Relaxed structures from a DFT study of the reaction CFO* → CF* + O* on Ru(0001) precovered with 9.8 O per nm²

They can include metastable forms and reference structures, such as a clean host or a free molecule. Learned potentials proposed many of the starting structures, and made any amorphous part.

A slab (O10Ru64), relaxed in rev-vdW-DF2 with the first 32 atoms held:
74
Lattice="10.8425 0 0 -5.4212 9.3898 0 0 0 22.5" pbc="T T F"
Ru 0 1.565 6
Ru 2.711 1.565 6
Ru 5.421 1.565 6
Ru 8.132 1.565 6
Ru -1.355 3.912 6
Ru 1.355 3.912 6
Ru 4.066 3.912 6
Ru 6.777 3.912 6
Ru -2.711 6.26 6
Ru 0 6.26 6
Ru 2.711 6.26 6
Ru 5.421 6.26 6
Ru -4.066 8.607 6
Ru -1.355 8.607 6
Ru 1.355 8.607 6
Ru 4.066 8.607 6
Ru 1.355 0.783 8.138
Ru 4.066 0.783 8.138
Ru 6.777 0.783 8.138
Ru 9.487 0.783 8.138
Ru 0 3.13 8.138
Ru 2.711 3.13 8.138
Ru 5.421 3.13 8.138
Ru 8.132 3.13 8.138
Ru -1.355 5.477 8.138
Ru 1.355 5.477 8.138
Ru 4.066 5.477 8.138
Ru 6.777 5.477 8.138
Ru -2.711 7.825 8.138
Ru 0 7.825 8.138
Ru 2.711 7.825 8.138
Ru 5.421 7.825 8.138
Ru -2.73 6.275 10.248
Ru 2.723 6.278 10.25
Ru -0.004 1.559 10.259
Ru 2.703 1.561 10.281
Ru 5.416 1.581 10.257
Ru 8.135 1.562 10.285
Ru -1.344 3.908 10.265
Ru 1.346 3.909 10.264
Ru 4.08 3.916 10.263
Ru 6.763 3.919 10.264
Ru -0.003 6.268 10.289
Ru 5.421 6.255 10.338
Ru -4.046 8.603 10.264
Ru -1.382 8.595 10.264
Ru 1.383 8.591 10.264
Ru 4.045 8.606 10.264
Ru 4.045 0.785 12.408
Ru 6.798 0.784 12.406
Ru 1.365 0.898 12.385
Ru 9.475 0.895 12.386
Ru 2.677 3.075 12.371
Ru 8.169 3.077 12.375
Ru 0.004 3.174 12.389
Ru -1.268 5.433 12.437
Ru 1.269 5.434 12.434
Ru 4.056 5.473 12.431
Ru 6.789 5.478 12.433
Ru 0.004 7.83 12.422
Ru 5.424 7.843 12.42
Ru 5.416 3.144 12.461
Ru -2.704 7.817 12.467
Ru 2.705 7.817 12.463
O 5.423 1.56 13.63
O 3.96 3.876 13.645
O 6.882 3.877 13.637
O 2.682 6.203 13.647
O -4.092 8.736 13.611
O 4.1 8.73 13.61
O -2.674 6.204 13.652
O -1.348 8.617 13.654
O 1.357 8.617 13.658
O 0.001 4.61 13.802
